Calculations on boron ingress at the Al/Sc-terminated (111) face of Al<sub>3</sub>Sc (1.1 × 10¹⁴ B atoms/cm², migration from the most favorable site no deeper than 2.15 Å to the most favorable one 2.15–4.3 Å deep) with r²SCAN+rVV10 on rescaled rev-vdW-DF2 geometries (remark: not checked against measurements; a host atom moved far off its site) yield an E<sub>a</sub> (overall, without ZPE) of 2.14 eV.
With r²SCAN, we obtain for an In atom (bonded to 5 O; 3.31 Å from the defect) at interstitial H (charge +1; as a hydroxyl; nearest metals Ga at 2.5 Å, In at 2.7 Å, In at 2.8 Å, Ga at 3.1 Å and In at 3.1 Å) in amorphous InGaZnO<sub>4</sub> (remark: not checked against measurements; a learned potential made the glass; without the cell's charged background, about 0.2 eV higher per unit of positive charge; with the core hole its sign may differ) an initial-state chemical shift of the In 1s binding energy from its mean in the defect-free film of -0.13 eV and an initial-state In 1s core-level shift (CLS) from the same atom's binding energy in the pristine structure of 0.10 eV.
Calculations on the removal of one surface atom as SiCl4(g) on SiO<sub>2</sub>(0001) α-quartz slab, initially clean with siloxane termination, following replacement of oxygen by chlorine (2.8 O nm⁻², 2 Cl for each) (cell area 1.44 nm²) with r²SCAN+rVV10 (remark: not checked against measurements; a rebuilt layer, which a real surface needn't reach; an upper bound) yield a removal energy at the easiest site found, with any ligands taken from the surface of 0.93 eV.
With HSE, we obtain for interstitial O next to interstitial O in α-Al2O3 (space group R-3c) (charge +1, spin 1/2, about C1 symmetry, nucleus: O with 4 Al at 1.84 to 2.05 Å, 2.25 Å from the atom with the most spin) a p-orbital spin population in the atom's PAW sphere of 0.081 electrons.
With B3LYP-D4/C-PCM, we obtain for the fourth intermediate in the aqueous cleavage of the Si-N bond of Si(NH2)2F-NHSiH3 (a cluster model of silicon nitride) by HF2⁻ (2 further explicit waters, etchant at 1 mol/L, associative path; at this point: adduct) a r(Si–N_leaving) of 1.970 Å.
Calculations on HfCuSiAs (space group P4/nmm) (r2SCAN structure) with LAK + Boltzmann transport with a constant mean free path (remark: the same calculation in r2SCAN missed its lab check; a component's sign depends on the scattering that is assumed; so anisotropic that a polycrystal's value can lie far from the mean) yield an ordinary Hall effect (OHE) coefficient in a weak a-axis magnetic field at 295 K (negative for electrons) of -8.98 ×10⁻¹⁰ m³/C, an ordinary Hall coefficient R<sub>0</sub> in the low-field limit (T = 295 K, H ∥ c, negative for electrons) of -0.335 ×10⁻¹⁰ m³/C and an ordinary ⟨R<sub>H</sub>⟩ (295 K, B → 0, orientation average) of -6.10 ×10⁻¹⁰ m³/C.
Calculations on perovskite CaTiO3 ((111) film clamped to the lattice of SrRuO3, space group Pc, pseudocubic axes a ≤ b ≤ c) with PBEsol on r²SCAN+rVV10 geometries (remark: this method missed its lab check) yield an ε<sub>∞</sub> along a of 6.06, an electronic dielectric constant ε<sub>∞</sub> along b of 6.06 and an ε<sub>∞</sub> along c of 5.87.
With rev-vdW-DF2//r²SCAN+rVV10, we obtain for a neutral Zn atom on Ga's site in clean (001) surface of GaAs in the β2(2×4) structure (surface supercell of 2.55 nm²) (remark: r2SCAN+rVV10 missed its lab check; a carrier lies partly on the slab's underside; may include the trapping of the dopant's carrier) a segregation energy from the sixth atomic layer to the second atomic layer (a fourfold site) (negative if favourable) of 0.23 eV, a segregation energy from the sixth atomic layer to the second atomic layer (a threefold site) (negative if favourable) of -0.06 eV and a layer-6-to-layer-4 segregation energy, negative values favour segregation of 0.03 eV.